{"formula": "Nb2LiNaO6", "sg": "R3", "case": "neutral interstitial Nb (Nb_i), 40-site supercell, all Δμ = 0 relative to the elemental phases", "xc": "MACE-MPA-0 (machine-learned potential)", "energy of formation [eV]": 1.21}
{"formula": "IrWO4", "sg": "P-42_1m", "case": "(100) surface, film thickness 4.6 Å", "xc": "PBEsol", "average DOS within approximately ±0.2 eV of the Fermi level [states/eV per atom]": 0.785}
{"formula": "Ga4In7AlTe2Se10", "case": "freestanding sheet", "xc": "PBEsol", "remark": "doubtful", "valence band maximum below the vacuum level [eV]": 5.74}
{"formula": "α-Bi2SeO5", "case": "neutral Bi-site vacancy (V_Bi) (site 2 of 3), supercell size: 32 atoms", "xc": "B3LYP", "calculated energy gap between occupied and unoccupied states [eV]": 2.172, "net spin magnetic moment per cell [μB]": 1, "maximum spin magnetic moment on a single atom [μB]": 0.669}
{"formula": "Ba2SrTi3O9", "sg": "P4mm", "case": "neutral Ba vacancy (site 2 of 2), 30-atom cell", "xc": "PBE", "avg. 1NN radial relaxation around the defect (+ outward, − inward) [Å]": 0.014, "maximum displacement of a host atom from its unrelaxed position [Å]": 0.111}
{"formula": "Ga4PAs2Sb", "sg": "P3m1", "case": "Se substituting for P, 1 in 4", "xc": "PBE", "remark": "doubtful: it includes the strain energy of another functional's geometry", "substitution energy E_sub [eV]": 0.10}
{"formula": "Sn8Sb4BrCl3", "sg": "R-3m", "xc": "LDA", "ΔEf [eV atom⁻¹]": -0.43}
{"formula": "ordered Ba0.5Ca0.5F2", "sg": "R-3m", "case": "(11-20) surface, film thickness 8.4 Å", "xc": "PBE+D3(BJ)", "valence band maximum below the vacuum level [eV]": 6.45}